According to optB88-vdW//r2SCAN+rVV10, the reaction Ru(dmbd)(CO)3 → Ru(dmbd)(CO)2* + CO (Ru(dmbd)(CO)3 = tricarbonyl(2,3-dimethylbutadiene)ruthenium) on amorphous HfO2 with 6.7 F per nm² (1.19 nm² cell) (remark: not checked against measurements; one patch of a glass that a learned potential made; the slab has a lower form) has a reaction energy (from the separated reactants to the adsorbed products) of -0.22 eV, a reaction energy (from the separated reactants to the separated products) of 0.33 eV and a desorption energy of the gaseous product of 0.54 eV.
According to rev-vdW-DF2//r2SCAN+rVV10, the reaction Cl* + Hf(NEtMe)4 → NEtMe* + HfCl(NEtMe)3 (Hf(NEtMe)4 = tetrakis(ethylmethylamido)hafnium) on α-cristobalite SiO2(101) surface with 4.9 Cl atoms per nm² (surface cell area 1.63 nm²) (remark: not checked against measurements; the gaseous product is hardly bound there) has a reaction energy (from the separated reactants to the adsorbed products) of -0.22 eV.
According to rev-vdW-DF2//r2SCAN+rVV10, the reaction Ru(acac)3 → C15H20O6Ru* + H* (by C-H scission; Ru(acac)3 = tris(acetylacetonato)ruthenium) at a full inhibitor layer of aniline (bound by aniline → C6H6N* + ½ H2; 1.9 per nm²) on clean Ru(0001) (surface cell area 1.57 nm²) (remark: not checked against measurements) has a reaction energy (from the separated reactants to the adsorbed products) of -1.24 eV.
At the RPBE//r2SCAN+rVV10 level, the reaction RuCp2 → C10H9Ru* + H* (by C-H scission, with the H going to the surface's O; RuCp2 = bis(cyclopentadienyl)ruthenium) on (2×1) oxygen-covered W(110) surface (½ ML in threefold sites) (surface cell area 1.13 nm²) (remark: not checked against measurements) shows a reaction energy (from the separated reactants to the adsorbed products) of 1.26 eV.
According to r2SCAN+rVV10, the reaction Hf(MeCp)2Me2 → Hf(MeCp)Me2* + MeCp* (Hf(MeCp)2Me2 = dimethylbis(methylcyclopentadienyl)hafnium) on clean Mo(110) (surface cell area 1.12 nm²) (remark: not checked against measurements) has a reaction energy (from the separated reactants to the adsorbed products, with the surface annealed) of -3.28 eV.
At the optB88-vdW//r2SCAN+rVV10 level, the reaction Si-H* + RuCp2 → Si-Ru(C5H5)* + CpH (RuCp2 = bis(cyclopentadienyl)ruthenium) on hydrogen-terminated silicon (110) surface with one H atom on each topmost Si (surface cell area 1.25 nm²) (remark: not checked against measurements; other bonds change too) shows a reaction energy (from the separated reactants to the separated products) of 0.92 eV.
At the rev-vdW-DF2//r2SCAN+rVV10 level, the reaction CCTBA → C12H9Co2O6* + H* (by C-H scission; CCTBA = dicobalt hexacarbonyl tert-butylacetylene) on bare Co(0001) (1.47 nm² cell) (remark: not checked against measurements) shows a reaction energy (from the separated reactants to the adsorbed products) of -4.80 eV.
According to rev-vdW-DF2//r2SCAN+rVV10, the reaction Ru(PhEt)(Et-chd) → Ru(PhEt)* + Et-chd (Ru(PhEt)(Et-chd) = (1-ethyl-1,4-cyclohexadiene)(ethylbenzene)ruthenium) on bare amorphous Al2O3 (1.11 nm² cell) (remark: not checked against measurements; one patch of a glass that a learned potential made) has a reaction energy (from the separated reactants to the adsorbed products) of -0.49 eV and a reaction energy (from the separated reactants to the separated products) of 0.38 eV.
At the rev-vdW-DF2//r2SCAN+rVV10 level, the reaction [CH3O]* + Mo(CO)6 → [CH3O]Mo(CO)5* + CO at a full inhibitor layer of trimethoxy(propyl)silane (bound by Si(nPr)(OMe)3 → SiC5H13O2* + CH3O*; 1.7 per nm²) on clean (100)-oriented TiN surface (surface cell area 1.78 nm²) (remark: not checked against measurements) shows a reaction energy (from the separated reactants to the adsorbed products) of 0.44 eV.
According to rev-vdW-DF2//r2SCAN+rVV10, the reaction [C4H9S]* + TiBr4 → Br* + [C4H9S]TiBr3 at a full inhibitor layer of butanethiol (bound by BuSH → C4H9S* + ½ H2; 6.1 per nm²), less one molecule per cell, on clean Cu(111) (surface cell area 1.48 nm²) (remark: not checked against measurements) has a reaction energy (from the separated reactants to the separated products) of 0.96 eV.
According to r2SCAN+rVV10, the reaction Ru(dmbd)(CO)3 → Ru(dmbd)(CO)2* + CO (Ru(dmbd)(CO)3 = tricarbonyl(2,3-dimethylbutadiene)ruthenium) on H-covered Si0.5Ge0.5(100)-(2×1) in which both atoms of every dimer carry one H each (surface cell area 1.22 nm²) (remark: not checked against measurements; one random arrangement of the alloy) has a reaction energy (from the separated reactants to the adsorbed products) of 0.35 eV, a reaction energy (from the separated reactants to the separated products) of 0.48 eV and a desorption energy of the gaseous product of 0.12 eV.
According to r2SCAN+rVV10, the reaction N-H* + Ru(dmpd)2 → N-Ru(dmpd)* + Hdmpd (Ru(dmpd)2 = bis(2,4-dimethylpentadienyl)ruthenium) on a-Si3N4 surface bearing 4.3 NH2 groups and 4.3 NH groups per nm² (surface cell area 1.16 nm²) (remark: not checked against measurements; its edge-sharing tetrahedra may be unusually reactive; one patch of a glass that a learned potential made; the slab has a lower form) has a reaction energy (from the separated reactants to the separated products, with the surface annealed) of 0.68 eV.